crystal  system  method  remark  result
polar orthorhombic (Pca21) HfO2 with Er on 6.25% of the cation sites and compensating vacancies on 1.56% of the O sites  (001) film at 0% biaxial strain, one quasi-random Hf30Er2O63 cell, single domain, axis 1 the long one and 3 along the polarization as counted from fluorite  r2SCAN meta-GGA  not checked against measurements  piezoelectric constant d33,f of a clamped film (along its normal) -3.03 pm/V
polar orthorhombic (Pca21) ZrO2 with Nd on 6.25% of the cation sites and compensating vacancies on 1.56% of the O sites  (111) film at 0% biaxial strain, one quasi-random Zr30Nd2O63 cell, single domain, axis 1 the long one and 3 along the polarization as counted from fluorite  DFT-LDA  not checked against measurements  piezoelectric constant d33,f of a clamped film (along its normal) -2.15 pm/V
GaN (wurtzite), Y content 8.33% of cation sites  (0001) film at -3% biaxial strain, one quasi-random Ga44Y4N48 cell, single domain  r2SCAN+rVV10  this method missed its lab check  piezoelectric constant d33,f of a clamped film (along its normal) 1.52 pm/V
wurtzite AlN alloyed with Ca and Si at 16.7% and 16.7% of the cation sites, respectively  (0001) film at +2% biaxial strain, one quasi-random Al32Ca8Si8N48 cell, single domain  r2SCAN meta-GGA  the same calculation in r2SCAN+rVV10 missed its lab check  piezoelectric constant d33,f of a clamped film (along its normal) 5.22 pm/V
wurtzite AlN with Gd on 33.3% of the cation sites  (0001) film at -1% biaxial strain, one quasi-random Al32Gd16N48 cell, single domain  r2SCAN meta-GGA  the same calculation in r2SCAN+rVV10 missed its lab check  piezoelectric constant d33,f of a clamped film (along its normal) 6.09 pm/V
AlN (wurtzite), Y content 16.7% of cation sites  (0001) film at 0% biaxial strain, one quasi-random Al40Y8N48 cell, single domain  r2SCAN meta-GGA  the same calculation in r2SCAN+rVV10 missed its lab check  piezoelectric constant d33,f of a clamped film (along its normal) 5.98 pm/V
ZnO (wurtzite), Mg content 66.7% of cation sites  (0001) film at +1% biaxial strain, one quasi-random Mg32Zn16O48 cell, single domain  r2SCAN+rVV10  this method missed its lab check  piezoelectric constant d33,f of a clamped film (along its normal) 14.36 pm/V
polar orthorhombic (Pca21) Hf0.5Zr0.5O2 with Ti on 6.25% of the cation sites  (111) film at -1% biaxial strain, one quasi-random Hf15Zr15Ti2O64 cell, single domain, axis 1 the long one and 3 along the polarization as counted from fluorite  r2SCAN+rVV10  not checked against measurements  piezoelectric constant d33,f of a clamped film (along its normal) -2.24 pm/V
Zr-substituted wurtzite AlN (cation-site fraction 6.25%) with compensating cation vacancies (cation-site fraction 2.08%)  (0001) film at -3% biaxial strain, one quasi-random Al44Zr3N48 cell, single domain  r2SCAN meta-GGA  the same calculation in r2SCAN+rVV10 missed its lab check  piezoelectric constant d33,f of a clamped film (along its normal) 4.96 pm/V
polar orthorhombic (Pca21) HfO2 with Mg on 9.38% of the cation sites and compensating vacancies on 4.69% of the O sites  stress-free, one quasi-random Hf29Mg3O61 cell, single domain, axis 1 the long one and 3 along the polarization as counted from fluorite  r2SCAN+rVV10  not checked against measurements; functionals disagree widely  piezoelectric constant d33,f of a clamped film (along c) -2.16 pm/V
wurtzite AlN alloyed with Mg and Ta at 25% and 12.5% of the cation sites, respectively  (0001) film at +1% biaxial strain, one quasi-random Al30Mg12Ta6N48 cell, single domain  DFT (PBEsol)  the same calculation in r2SCAN+rVV10 missed its lab check  piezoelectric constant d33,f of a clamped film (along its normal) 14.05 pm/V
wurtzite AlN alloyed with Zn and Zr at 16.7% and 16.7% of the cation sites, respectively  (0001) film at -1% biaxial strain, one quasi-random Al32Zn8Zr8N48 cell, single domain  r2SCAN+rVV10  this method missed its lab check  piezoelectric constant d33,f of a clamped film (along its normal) 6.27 pm/V
polar orthorhombic (Pca21) Hf0.5Zr0.5O2 with Mg on 3.12% of the cation sites and compensating vacancies on 1.56% of the O sites  (111) film at +1% biaxial strain, one quasi-random Zr16Hf15MgO63 cell, single domain, axis 1 the long one and 3 along the polarization as counted from fluorite  DFT-LDA  not checked against measurements  piezoelectric constant d33,f of a clamped film (along its normal) -0.27 pm/V
polar orthorhombic (Pca21) ZrO2 with Y on 6.25% of the cation sites and compensating vacancies on 1.56% of the O sites  (111) film at 0% biaxial strain, one quasi-random Zr30Y2O63 cell, single domain, axis 1 the long one and 3 along the polarization as counted from fluorite  r2SCAN meta-GGA  not checked against measurements  piezoelectric constant d33,f of a clamped film (along its normal) -1.89 pm/V
ZrO2 (polar orthorhombic, No. 29) doped with Y and Nb on 6.25% and 6.25% of the cation sites respectively  (001) film at 0% biaxial strain, one quasi-random Zr28Y2Nb2O64 cell, single domain, axis 1 the long one and 3 along the polarization as counted from fluorite  r2SCAN meta-GGA  not checked against measurements  piezoelectric constant d33,f of a clamped film (along its normal) -4.32 pm/V
polar orthorhombic (Pca21) HfO2 with Gd on 12.5% of the cation sites and compensating vacancies on 3.12% of the O sites  (111) film at -2% biaxial strain, one quasi-random Hf28Gd4O62 cell, single domain, axis 1 the long one and 3 along the polarization as counted from fluorite  r2SCAN+rVV10  not checked against measurements  piezoelectric constant d33,f of a clamped film (along its normal) -2.40 pm/V
wurtzite AlN alloyed with Mg and Zr at 16.7% and 16.7% of the cation sites, respectively  (0001) film at +2% biaxial strain, one quasi-random Al32Mg8Zr8N48 cell, single domain  r2SCAN+rVV10  this method missed its lab check  piezoelectric constant d33,f of a clamped film (along its normal) 16.48 pm/V
AlN (wurtzite), In content 33.3% of cation sites  (0001) film at 0% biaxial strain, one quasi-random Al32In16N48 cell, single domain  r2SCAN+rVV10  this method missed its lab check  piezoelectric constant d33,f of a clamped film (along its normal) 3.93 pm/V
wurtzite GaN with Lu on 16.7% of the cation sites  (0001) film at -1% biaxial strain, one quasi-random Ga40Lu8N48 cell, single domain  DFT (PBEsol)  the same calculation in r2SCAN+rVV10 missed its lab check  piezoelectric constant d33,f of a clamped film (along its normal) 3.26 pm/V
polar orthorhombic (Pca21) ZrO2 with Al on 6.25% of the cation sites and compensating vacancies on 1.56% of the O sites  (001) film at +2% biaxial strain, one quasi-random Zr30Al2O63 cell, single domain, axis 1 the long one and 3 along the polarization as counted from fluorite  DFT (PBEsol)  not checked against measurements  piezoelectric constant d33,f of a clamped film (along its normal) -4.85 pm/V
wurtzite GaN with B on 16.7% of the cation sites  (0001) film at +2% biaxial strain, one quasi-random Ga40B8N48 cell, single domain  r2SCAN+rVV10  this method missed its lab check  piezoelectric constant d33,f of a clamped film (along its normal) 2.33 pm/V
polar orthorhombic (Pca21) Hf0.5Zr0.5O2 with Sr on 3.12% of the cation sites and compensating vacancies on 1.56% of the O sites  (001) film at -3% biaxial strain, one quasi-random Zr16Hf15SrO63 cell, single domain, axis 1 the long one and 3 along the polarization as counted from fluorite  DFT-LDA  not checked against measurements; functionals disagree widely  piezoelectric constant d33,f of a clamped film (along its normal) -2.24 pm/V
polar orthorhombic (Pca21) Hf0.5Zr0.5O2 with Sc on 6.25% of the cation sites and compensating vacancies on 1.56% of the O sites  (001) film at 0% biaxial strain, one quasi-random Hf15Zr15Sc2O63 cell, single domain, axis 1 the long one and 3 along the polarization as counted from fluorite  r2SCAN meta-GGA  not checked against measurements  piezoelectric constant d33,f of a clamped film (along its normal) -2.99 pm/V
GaN (wurtzite), In content 8.33% of cation sites  (0001) film at 0% biaxial strain, one quasi-random Ga44In4N48 cell, single domain  DFT-LDA  the same calculation in r2SCAN+rVV10 missed its lab check  piezoelectric constant d33,f of a clamped film (along its normal) 2.21 pm/V